DFT results

SnO2 (P42/mnm) with Mo on 4.17% of the Sn sites (1.1×10²¹ cm⁻³), periodic array of neutral dopants, at the undoped r2SCAN lattice, site symmetry mmm; r²SCAN (remark: not checked against measurements); mean nearest-neighbor distance of Mo 2.031 Å; shortest nearest-neighbor distance of Mo 2.004 Å; longest nearest-neighbor distance of Mo 2.044 Å; displacement of Mo from the lattice site 0.00 Å; magnetic moment per dopant 1.93 μB; mean nearest-neighbor distance of the replaced atom in the undoped host 2.064 Å